hydroxylated α-cristobalite SiO2(101) (single silanols, 4.9 OH/nm²), band of the N-N stretch of NH2 bonded to N and Ru (mixed with the wag of NH2 bonded to N and Ru; one mode per cell) at the reacting site after the step O-Ru(EtCp)* + N2H4 → O-Ru(NHNH2)* + EtCpH (earlier: Ru(EtCp)(dmpd) binds at O-H and loses dmpd as Hdmpd; dmpd = 2,4-dimethylpentadienyl), lateral cell size 1.6 nm² by r2SCAN+rVV10 (remark: the product may have lower forms) -> average length of the stretching bonds 1.429 Å, Cartesian interatomic force constant along the bond 21.5 eV/Å², band composition (share of the assigned motion) 39 %
hydroxylated monoclinic HfO2(001) (bridging OH density 7.6 nm⁻²), band of the Hf-O stretch of O bonded to Hf and Mo (mixed with the antisymmetric Hf-O stretch of OH bonded to two Hf; one mode per cell) at the reacting site after the step O-H* + MoO2Cl2 → O-MoO2Cl* + HCl, lateral cell size 1.1 nm² by r2SCAN+rVV10 (remark: the product may have lower forms) -> average length of the stretching bonds 2.277 Å, Cartesian interatomic force constant along the bond 0.8 eV/Å²
amorphous InGaZnO4 with 6.9 OH per nm², band of the symmetric C-H stretch of CH3 bonded to Al (2 modes per cell) at the reacting site before the step O-H* + O-AlMe2* → (O)2AlMe* + CH4 (earlier: AlMe3 monomer binds at O-H and loses Me as CH4), 1.2 nm² cell by r2SCAN+rVV10 (remark: one small patch, and a learned potential made the glass) -> average length of the stretching bonds 1.098 Å
β-Si3N4(0001) covered with NH2 (6.0 nm⁻²) and NH (6.0 nm⁻²), band of the N-H stretch of hydrogen-bonded NH2 bonded to Si (the higher in wavenumber of 2 such; one mode per cell) at the reacting site before the step N-H* + N-Hf(NH2)3* → (N)2Hf(NH2)2* + NH3 (earlier: HfCl4 binds at N-H and loses Cl as HCl, then NH3 replaces the grafted group's Cl with NH2, releasing HCl (three times)), lateral cell size 1.5 nm² by r2SCAN+rVV10 -> average length of the stretching bonds 1.023 Å, Cartesian interatomic force constant along the bond 37.4 eV/Å², hydrogen-to-nitrogen distance in the hydrogen bond 2.16 Å
hydroxylated α-Al2O3(0001), with 15.3 bridging OH per nm², band of the O-H stretch of weakly hydrogen-bonded OH bonded to two Al (2 modes per cell) at the reacting site before the step O-H* + (O)2MoF4* → (O)3MoF3* + HF (earlier: MoF6 binds at O-H and loses F as HF, then the grafted group loses F as HF to another O-H), 1.4 nm² cell by r2SCAN+rVV10 -> average length of the stretching bonds 0.962 Å, Cartesian interatomic force constant along the bond 49.2 eV/Å², hydrogen-to-fluorine distance in the hydrogen bond 2.24 Å
H/Si(110) (H-capped everywhere but the reacting site), band of the symmetric Ge-H stretch of GeH3 bonded to Si (mixed with the symmetric Ge-H stretch of GeH3 bonded to Ge; one mode per cell) at the reacting site after the step Ge2H6(g) → GeH3* + GeH3* (at two bonded surface atoms (bare Si and bare Ge)), lateral cell size 1.3 nm² by DFT-PBEsol (remark: the product may have lower forms) -> average length of the stretching bonds 1.540 Å